Computed values

- La2TiSeS4 in Pmc21: r2SCAN+rVV10 net magnetization 0.00 μB per atom
- cubic Ba1 P1 Pd1 in #198: r2SCAN net magnetization 0.00 μB per atom
- orthorhombic BaZn2As2: r2SCAN+D3 net magnetization 0.00 μB per atom
- hexagonal osmium(VI) oxide (OsO3) in #191: r2SCAN net magnetization 0.00 μB per atom
- tetragonal Be1 Bi1 I4 in #89: r2SCAN+rVV10 net magnetization 0.00 μB per atom
- monoclinic B3 Be1 F1 O5 in #4: r2SCAN net magnetization 0.00 μB per atom
- L10 TaIr: PBE net magnetization 0.00 μB per atom
- triclinic N5 Si1 V1 Zn3 in #1: r2SCAN net magnetization 0.00 μB per atom